Calculated properties

LuAlB4 in Pbam, r2SCAN structure, axes c < a < b
functional: LAK
ballistic conductance per area (across the (111) plane): 0.412 ×10¹⁵ S/m²

hydroxylated (010) surface of β-Ga2O3 with OH densities of 5.8 nm⁻² (terminal) and 5.8 nm⁻² (bridging), Mo atom (in ClMoO2; bonded to 2 O and Cl, and to 3 O of the surface) of the adsorbed product of the step O-H* + MoO2Cl2 → O-MoO2Cl* + HCl, areal coverage of 0.73 per square nanometer
functional: r2SCAN on r2SCAN+rVV10 geometries
remark: the product may have lower forms; less sure, as electrons probably drifted into a level that the hole pulls down
Bader charge of Mo (with the core hole, counting its charge): 2.35 e
adsorbate's gain of Bader electrons with the core hole (which overstates the charge transfer): 0.57

cation-anion co-doped m-ZrO2 (P21/c), Nb on 6.25% of cation sites, N on 3.12% of anion sites, zero pressure, one Zr30Nb2O62N2 SQS
functional: r2SCAN
remark: not checked against measurements
shortest edge of the pseudocubic cell: 5.144 Å
middle edge of the pseudocubic cell: 5.210 Å
longest edge of the pseudocubic cell: 5.334 Å

amorphous Si28B6P4O75 (BPSG, 3 B : 2 P : 14 Si), reaction P-O + HF → P-F + H-O of one molecule with one P-O bond, at a representative 1.56 Å P–O bond, attacked P coordinated by 4 O, leaving O by 1 P and 1 Si, P–O–Si angle 134°
functional: r2SCAN+rVV10
remark: barely checked against measurements; the glass is a bond-switching model; probably about 0.2 eV too low, to judge by coupled cluster on molecules; the highest of 2 saddles; the H passes by way of another atom; a higher saddle may lie on the way
transition-state energy (relative to the free gas and the empty glass): 0.80 eV
activation barrier (from the molecule's lowest state beside the bond): 1.40 eV

pristine W(110), reaction [C2H3O2]* + Mo(CO)6 → [C2H3O2]Mo(CO)5* + CO at a full inhibitor layer of acetic acid (bound by AcOH → C2H3O2* + ½ H2; 7.4 per nm²), less one molecule per cell,, simulation cell cross-section 1.48 nm²
functional: r2SCAN+rVV10
remark: not checked against measurements; a lower path may exist
transition-state energy (relative to the separated reactants): 1.69 eV
activation barrier (from the adsorbed state): 2.05 eV

otherwise H-covered Si(001)-2×1, with one C atom in the nearest like top site that isn't bonded to the site, reaction Si2H6(g) → SiH3* + SiH3* (dissociative adsorption) at the two atoms of one dimer (bare Si and bare Si), 2.36 nm² cell
functional: HSE06-D3(BJ)//r2SCAN+rVV10 with a CCSD(T) cluster correction
remark: not checked against measurements
adsorption energy before reaction (negative if bound): -0.38 eV
reaction energy (from the separated reactants to the product): -2.68 eV

β-Si3N4(0001) with 6.0 NH2 and 6.0 NH per nm², then modified (added HCl: 0.7 per nm²), recoil ejection of Cl from the surface, kick along the outward normal to the Cl atom, which has no covalent bonds to the surface and is outermost, 1.50 nm² cell at 0 K
functional: PBEsol on r2SCAN geometries
remark: not checked against measurements; it's an ion on the surface but leaves neutral, so this includes moving an electron
frozen-atom removal energy (to take neutral Cl far away with every atom frozen): 5.58 eV

otherwise Cl-terminated Si(001)-2×1, band of the Si-H stretch of SiH bonded to three Si (one mode per cell) at the reacting site after the step H2Se(g) → SeH* + H* (at the two atoms of one dimer (bare Si and bare Si)), supercell cross-section 2.4 nm²
functional: PBEsol
remark: the product may have lower forms
mean length of the stretching bonds: 1.502 Å